We ran LC-ωPBE-D3(BJ)/SMD//B3LYP-D4 with no outer waters on the reaction [Cr(H2O)6]³⁺ + C5H7O2⁻ ⇌ [Cr(C5H7O2)(H2O)4]²⁺ + 2 H2O in aqueous solution (ligand, in any protonation state: acetylacetonate) (remark: the same calculation in ωB97M-V/SMD missed its lab check; the method's mean absolute error on like measurements is 8.8 log units) and found that its log10 K_assoc at T = 25 °C is 28.1.